DFT results

According to MS1, FrRbK2Br2Cl2 in P2/m has an alloy formation enthalpy from the P2/m parent compounds FrRbK2Cl4 and FrRbK2Br4 of 4.829 meV atom⁻¹. At the HSE06 hybrid DFT level, FrRbK2BrCl3 in Pm shows an alloy formation enthalpy from the P2/m parent compounds FrRbK2Cl4 and FrRbK2Br4 of 1.732 meV atom⁻¹.